Computed values

At the r2SCAN+rVV10 level, C14H15N5O [P-1] shows an atomic volume of 8.7 A^3/atom. At the r2SCAN level, AlZr2Ge [P21/m] shows an ε″ (interband, 0.5 eV) of 26, an ε″ (interband, 0.75 eV) of 24, an ε″ (interband, 1 eV) of 21, an ε″ (interband, 1.25 eV) of 21, an ε″ (interband, 1.5 eV) of 20 and an ε″ (interband, 2 eV) of 18.